Simulation summary

r2SCAN meta-GGA run on cubic Au (gold) (No. 225), Rh substituting for Au at an intrinsic stacking fault (ISF) on (111) finished: QTAIM charge of Rh in the site adjacent to the fault plane = 0.14 e, nearest-neighbor distance of Rh on the site nearest the fault plane = 2.879 Å, Bader charge of Rh far from the fault = 0.14 e, distance between Rh and its closest neighboring atom, far from the fault = 2.874 Å, V_rel (far from the fault) = -4.2 Å3
r2SCAN+rVV10 run on tetragonal (P42/nmc) Hf0.5Zr0.5O2 with Al on 6.25% of the cation sites and compensating vacancies on 1.56% of the O sites, clamped to the polar phase's (111) plane at +3% biaxial strain, in its own lowest orientation, one quasi-random Hf15Zr15Al2O63 cell (remark: the tetragonal cell is distorted, and is tetragonal only on average) finished: average Bader charge of Al = 2.59 e, average Bader charge of Hf = 2.72 e, average Bader charge of Zr = 2.70 e, average Bader charge of O = -1.37 e
r2SCAN+rVV10 run on W(NtBu)2(NMe2)2 adsorbed on α-cristobalite SiO2(101) with 4.9 Si-CH3 per nm², coverage 0.61 per nm², intact finished: slab deformation energy = 0.01 eV, deformation energy of the adsorbate = 0.02 eV, ΔE_int of the deformed adsorbate and slab = -0.63 eV, change in nonlocal dispersion energy on adsorption = -0.51 eV
HSE06 on r2SCAN geometries run on amorphous In-Ga-Zn oxide (In:Ga:Zn = 2:1:2), Ga atom (bonded to 4 O at 1.81 to 1.91 Å), defect-free, quenched sample 1 (remark: such values missed their lab check; a learned potential made the glass) finished: C_Q(⁷¹Ga) = -14.8 MHz
DFT (PBEsol) run on polar Pca2₁ phase of HfO₂ with 12.5 cat.% Gd and compensating vacancies on 3.12% of O sites, (001)-oriented film, ε = 0% (biaxial), one Hf₂₈Gd₄O₆₂ special quasirandom structure, monodomain, x1 along the long cell axis, x3 along P referenced to fluorite (remark: not checked against measurements) finished: piezoelectric stress coefficient e33 = -0.78 C/m², piezoelectric stress coefficient e31 = -0.23 C/m², piezoelectric stress coefficient e32 = -1.02 C/m², piezoelectric stress coefficient e15 = 0.20 C/m², piezoelectric stress coefficient e24 = 0.67 C/m²
optB88-vdW//rev-vdW-DF2 run on CH₃C(CH)CHC(CH₃)CH₂O* + O* → CH₃C(C)CHC(CH₃)CH₂O* + OH* on Ru(0001) (remark: the same calculation in rev-vdW-DF2 missed its lab check) finished: activation barrier with respect to the separately adsorbed reactants = 1.46 eV
transition-state theory on r2SCAN+rVV10 (no better than guessing on published processes) run on Si0.5Ge0.5(100)-(2×1), with one Cl on each dimer atom versus amorphous SiO2 with 4.1 OH per nm², initial uptake of AsH3 with no inhibitor, p_precursor = 10 Pa (remark: this method missed its lab check on sticking probabilities; first steps on ideal surfaces, not a film's selectivity; one patch of a glass that a learned potential made; the limits are for a further step that takes 1 s or no time; the slab has a lower form; this approach missed its lab check on selectivity) finished: log10[r_uptake(Cl-terminated SiGe)/r_uptake(SiO₂)] at 400 °C (lower bound) = 6.9, log10[r_uptake(Cl-terminated SiGe)/r_uptake(SiO₂)] at 500 °C (lower bound) = 6.0, log10[r_uptake(Cl-terminated SiGe)/r_uptake(SiO₂)] at 600 °C (lower bound) = 5.3, upper limit of log10(uptake rate on Cl-terminated SiGe / uptake rate on SiO₂) at 400 °C = 10.8, upper limit of log10(uptake rate on Cl-terminated SiGe / uptake rate on SiO₂) at 500 °C = 9.4, upper limit of log10(uptake rate on Cl-terminated SiGe / uptake rate on SiO₂) at 600 °C = 8.3
harmonic transition-state theory on rev-vdW-DF2 run on *WOCl₃ → *WCl₃ + *O over W(110) (remark: this method missed its lab check on barriers; the saddle has no imaginary mode on a rigid slab; further bonds break past the saddle) finished: log10(k_1/s⁻¹), forward step, T = 200 °C = 6.4, log10(k_1/s⁻¹), forward step, T = 300 °C = 7.5, log10(k_1/s⁻¹), forward step, T = 400 °C = 8.3, log10 k_b (s⁻¹ per site, unit coverages) at 300 °C = 4.0
PBEsol ΔSCF on r2SCAN+rVV10 geometries run on bare, unpassivated (001) surface of the C54 polymorph of TiSi₂, F atom (bonded to Si; one of 2 alike) of intact adsorbed SiF4, θ = 0.64 nm⁻² (remark: not checked against measurements; the thin slab distorts; the surface is metastable, as it has a lower form; a bond of the surface opens) finished: F 1s BE shift (after adding the work function of the surface without adsorbates, reference: F attached to Si in SiF₄ vapor) = -4.29 eV
LAK on r2SCAN geometries run on low-density a-InGaZnO₄ model with ρ = 5.24 g·cm⁻³, Zn atom (bonded to 5 O; 3.54 Å from the defect) at interstitial H (charge -1; as H on metal; nearest metals Zn at 1.6 Å, Zn at 1.7 Å, Ga at 2.7 Å, Zn at 3.1 Å and In at 3.1 Å) (remark: such values missed their lab check; a learned potential made the glass; usually not the lowest form at this charge) finished: C_Q(⁶⁷Zn) = -21.7 MHz
r2SCAN meta-GGA run on polar Pca2₁ phase of Hf₀.₇₅Zr₀.₂₅O₂ with 3.12 cat.% Sr and compensating vacancies on 1.56% of O sites, zero stress, single Hf₂₃Zr₈SrO₆₃ SQS, single domain, axis 1 ∥ long axis, axis 3 ∥ P (fluorite reference) (remark: not checked against measurements) finished: piezoelectric stress coefficient e33 = -1.31 C/m², piezoelectric stress coefficient e31 = -1.70 C/m², piezoelectric stress coefficient e32 = -1.63 C/m², piezoelectric stress coefficient e15 = -0.30 C/m², piezoelectric stress coefficient e24 = 0.57 C/m²
r2SCAN-D4//ωB97X-D3(BJ) run on reactant complex of the gas-phase reaction Ru(C2H5)Cp(CO) + Si(OH)(OSiH3)3 → RuH(OSi(OSiH3)3)(C2H5)Cp(CO), singlet; second reactant: a molecular model of a lone silanol; surface modeled: silica (remark: not checked against measurements) finished: H − H(separated reactants) at 298 K = -46.4 kJ/mol
transition-state theory on HSE06-D3(BJ)//r2SCAN+rVV10 run on amorphous Ta₂O₅ with 4.7 OH/nm², bis(acetylacetonato)dicarbonylruthenium adsorbed, in-plane cell area 1.27 nm², pressure of the gas 10 Pa (remark: not checked against measurements; crowded by its periodic images; one patch of a glass that a learned potential made; the slab has a lower form) finished: log₁₀ of the equilibrium fractional surface coverage of the undissociated molecule at 250 °C, reactions excluded = -0.2
ωB97M-V//ωB97X-D3(BJ) run on Cl loss from HfF₃Cl⁺ to give HfF₃⁺ in the gas phase (remark: not checked against measurements) finished: dissociation energy at 0 K = 1.27 eV
optB88-vdW//r2SCAN+rVV10 run on clean molybdenum (110) surface, reaction [C4H9O3P]H* + MoCl5 → [C4H9O3P]MoCl4* + HCl at a full inhibitor layer of butylphosphonic acid (bound by BuPO3H2 → PC4H10O3* + ½ H2; 5.9 per nm²), less one molecule per cell,, lateral cell area: 1.54 nm² (remark: not checked against measurements; from a constrained structure, not a true saddle; the reference layer relaxed to a lower form) finished: E_TS − E(separated reactants) = 0.66 eV
HSE06 hybrid DFT run on F on O's site in amorphous In-Ga oxide (In:Ga = 1:5), mean over 7 sites with 2 Ga around the defect's anion, Fermi level at the conduction band minimum, against ½F2 and ½O2 (remark: a learned potential made the glass; not checked against measurements) finished: formation energy in charge state +1 = -0.26 eV
rev-vdW-DF2 run on rock-salt scandium monophosphide finished: closest P-Sc contact = 2.645 Å
rev-vdW-DF2 run on CH₃CH(CH₃)NC(CH₃)NC(CH₂)CH₃* + O* → CH₃CH(CH₂)NC(CH₃)NC(CH₂)CH₃* + OH* on Cu(111) (remark: this method missed its lab check) finished: activation barrier with respect to the separately adsorbed reactants = 1.12 eV
LAK on r2SCAN geometries run on amorphous In-Ga-Zn oxide (In:Ga:Zn = 2:2:1), H atom (neighbours In at 1.89 Å (which has 5 O), In at 2.04 Å (5 O), In at 2.22 Å (5 O); nearest O at 2.53 and 2.60 Å) at interstitial H (charge -1; as H on metal; nearest metals In at 1.9 Å, In at 2.0 Å, In at 2.2 Å, Zn at 2.9 Å and Ga at 3.2 Å) (remark: such values missed their lab check, which had only other elements; a learned potential made the glass; usually not the lowest form at this charge) finished: electric quadrupole coupling constant C_Q of the ²H nucleus = 0.032 MHz, electric field gradient asymmetry parameter = 0.80
LC-ωPBE-D3(BJ)/SMD//B3LYP-D4 run on aqueous acid attack by H₃O⁺ on cluster-modeled low-k organosilicate (Si(CH₃)₃-CH₃) with hydrolytic Si-C bond rupture, 3 additional explicit water molecules, 1 M etchant, dissociative pathway (remark: this method missed its lab check; probably too high, as the hydronium must stay beside the bond) finished: free energy of activation ΔG_act (25 °C, max. rise from reactants or any prior minimum) = 156.3 kJ/mol, log10 of the Eyring rate constant per bond (s⁻¹) at 25 °C and 1 M etchant = -14.6
r2SCAN+rVV10 run on otherwise H-terminated Si(110), band of the rock of SiH3 bonded to Si (mixed with the rock of SiH2 bonded to two Si; 2 modes per cell) at the reacting site before the step Si2H5* → SiH* + SiH4(g) (at two bonded surface atoms (Si-Si2H5 and Si-H)), lateral cell size 1.3 nm² finished: minimum harmonic wavenumber among the band's modes = 502 cm⁻¹, max. harmonic freq. in the band = 519 cm⁻¹, harmonic vibrational frequency for an electric field normal to the surface = 502 cm⁻¹, harmonic IR band position for light polarized parallel to the surface = 514 cm⁻¹
HSE06 hybrid DFT run on Si dangling bond (backed by one Ge, one O and one Si) near the interface of HfO₂/SiO₂ on Si₀.₇₅Ge₀.₂₅(001) strained to Si, 0.6 Å inside Si₀.₇₅Ge₀.₂₅ from interface 1, the top Si₀.₇₅Ge₀.₂₅ (001) surface capped by SiO₂ (remark: one site in one model; this method failed its lab check on Si and SiC) finished: E_T,vert(+1→0) − E_V(Si₀.₇₅Ge₀.₂₅) = 0.73 eV, relaxation energy after the vertical transition from charge +1 to 0 = 0.47 eV, E_T,vert(0→+1) − E_V(Si₀.₇₅Ge₀.₂₅) = -0.04 eV, relaxation energy after the vertical transition from charge 0 to +1 = 0.31 eV, ΔQ between the relaxed geometries of charge states +1 and 0 = 2.9 amu^½ Å
PBE0-D3(BJ) on r2SCAN+rVV10 geometries run on hydrogenated amorphous silicon carbide (SiC:H) with 42% H (modelled as Si40C44H60), one HF molecule, at one cell's bottleneck, in a ring of 9 Si and 9 C atoms, centred 1.58 Å from the nearest atom of the undisturbed glass, closest contact H to H 1.51 Å (remark: not checked against measurements; the glass is a bond-switching model) finished: activation energy of permeability (peak of the lowest-barrier path across the glass, gas-phase reference) = 0.73 eV, migration barrier from the lowest-energy site to the highest saddle point on the most favorable path through the glass = 1.11 eV
binary-encounter-Bethe (BEB) theory on Hartree-Fock orbitals with an ωB97M-V threshold run on gaseous TMCTS, name: 2,4,6,8-tetramethylcyclotetrasiloxane (remark: not checked against measurements) finished: electron energy E_max at peak ionization cross section = 80 eV